{"compound": "Ti-Sn compound Ti2Sn", "space_group": "No. 194", "method": "HSE06", "DOS within ~0.2 eV of E_F [states/eV per atom]": 0.133}
{"compound": "BaSrF4 (barium strontium fluoride)", "space_group": "No. 123", "system": "1 + 1 superlattice", "method": "PBEsol", "volume per atom [Å³ per atom]": 18}
{"compound": "LaCuAlSi2 (lanthanum copper aluminum silicide)", "space_group": "No. 107", "method": "BLYP", "volume per atom [Å³ per atom]": 20}
{"compound": "HfZr2B6 (hafnium zirconium boride)", "space_group": "No. 191", "method": "PBEsol", "remark": "without LO-TO splitting", "ω_max(Γ) [cm⁻¹]": 803}
{"compound": "SrCaCl4 (strontium calcium chloride)", "space_group": "No. 123", "system": "1 + 1 superlattice", "method": "r2SCAN", "Hill-averaged shear modulus G_H [GPa]": 13.83, "polycrystalline Young's modulus (Hill) [GPa]": 37.30, "ν (Hill average)": 0.349, "polycrystalline longitudinal sound velocity [km/s]": 4.617, "S-wave velocity of the polycrystalline material [km/s]": 2.224, "elastic-constant Debye temperature T_D [K]": 249.1}
{"compound": "InAl3As2Sb2", "space_group": "No. 8", "method": "r2SCAN", "directionally averaged hole effective mass (harmonic mean) [mₑ]": 0.222}
{"compound": "Na2TlBiIBr5", "space_group": "No. 1", "method": "PBEsol+D3(BJ)", "remark": "doubtful: it includes the strain energy of another functional's geometry", "ΔE_mix vs. R3 Na2TlBiI6 and R3 Na2TlBiBr6 [meV/atom]": 4.547}
{"compound": "SnSTe", "space_group": "No. 12", "system": "+0.8% biaxial strain in the (100) plane", "method": "rVV10", "remark": "without LO-TO splitting", "ω_max(Γ) [cm⁻¹]": 249}
{"compound": "KScSe2 (potassium scandium selenide)", "space_group": "No. 166", "method": "AM05", "theoretical smallest direct gap [eV]": 1.974}
{"compound": "Sr-Pt-Zn compound SrPt2Zn3", "space_group": "No. 191", "method": "WC", "DOS within ~0.2 eV of E_F [states/eV per atom]": 0.358}
{"compound": "Ti2Ge (titanium germanide)", "space_group": "No. 139", "method": "PBEsol+DMFT", "maximum long-time d-shell magnetic moment in the paramagnetic phase [μB]": 0.096, "largest instantaneous d-shell moment m_inst [μB]": 1.647, "quasiparticle mass enhancement 1/Z": 1.180}
{"compound": "BeCN2", "space_group": "No. 122", "system": "at 6 GPa", "method": "r2SCAN", "theoretical energy gap [eV]": 4.7}
{"compound": "Mo-Zn compound MoZn3", "space_group": "No. 25", "system": "on the lattice of MoPd3", "method": "r2SCAN", "average nearest-neighbor distance ⟨d_NN⟩ [angstrom]": 2.688, "mean distance between the zinc site and the 12 closest atoms [angstrom]": 2.768}
{"compound": "YPdCdGe2", "space_group": "I-4m2", "method": "PBEsol", "volume per atom [Å³ per atom]": 19}
{"compound": "Pt-Pd-Cu compound PtPdCu6", "space_group": "No. 123", "method": "PBEsol", "C33 [GPa]": 230.1, "C44 [GPa]": 88.28, "ν (Hill average)": 0.357, "polycrystalline longitudinal sound velocity [km/s]": 4.805, "S-wave velocity of the polycrystalline material [km/s]": 2.268, "elastic-constant Debye temperature T_D [K]": 329.4}
{"compound": "Cu2ZrP2 (copper zirconium phosphide)", "space_group": "No. 164", "system": "+3% uniaxial strain along [0001]", "method": "r²SCAN+SOC", "volume per atom [Å³ per atom]": 16}
{"compound": "Li-Nb-Os-Pb compound LiNbOsPb", "space_group": "No. 216", "system": "on the lattice of LiNbOsSn", "method": "N12", "lowest optical phonon frequency at Γ (imaginary shown as negative) [cm⁻¹]": 168.8, "mean clamped-ion dielectric constant": 26.80, "orientationally averaged refractive index in the long-wavelength limit": 5.177, "extraordinary minus ordinary refractive index": 0.000}
{"compound": "B2 RuAl", "system": "+1.5% biaxial strain in the (110) plane, other dimensions held", "method": "r2SCAN", "remark": "without LO-TO splitting", "ω_max(Γ) [cm⁻¹]": 314}
{"compound": "SiTe", "space_group": "Cmc21", "system": "-1% biaxial strain in the (010) plane", "method": "rev-vdW-DF2", "volume per atom [Å³ per atom]": 28}
{"compound": "CaCu2SiTe4", "space_group": "No. 121", "method": "r²SCAN+D3(BJ)-ATM", "formation enthalpy [eV/atom]": -0.5}
{"compound": "In2Se", "space_group": "P-3m1", "system": "-0.5% biaxial strain in the (11-20) plane", "method": "HSEsol", "DOS within ~0.2 eV of E_F [states/eV per atom]": 0.272, "average band velocity magnitude at E_F [10⁵ m/s]": 9.340}
{"compound": "cubic perovskite CsCaBr3", "space_group": "Pm-3m", "system": "+1% uniaxial strain along [001]", "method": "PBEsol", "strain energy per atom [meV/atom]": 0.454, "uniaxial stress (tension positive) [GPa]": 0.451}
{"compound": "Mg-Pt-Cu compound MgPtCu2", "space_group": "No. 123", "method": "PBEsol", "elastic-constant Debye temperature T_D [K]": 354.1}
{"compound": "La-Pt-Al compound La2PtAl3", "space_group": "No. 166", "method": "PBEsol", "DOS within ~0.2 eV of E_F [states/eV per atom]": 0.543}